compound & system & functional & remark & E$_{ads}$ (negative for stable adsorption) [eV] \\
\hline
EtOH adsorbed on bare β-Si3N4(0001) & not dissociated, surface concentration 0.67E14 cm-2 & r²SCAN+rVV10 & not checked against measurements; the surface is metastable, as it has a lower form; at best metastable, as a reacted form is lower in r2SCAN+rVV10 & -0.50 \\
In(NMe2)3 adsorbed on hydroxylated α-Al2O3(0001), with 15.3 bridging OH per nm² & coverage 0.73 per nm², intact & rev-vdW-DF2//r²SCAN+rVV10 & not checked against measurements; counts from the monomer, though the vapour can be largely dimers & -2.11 \\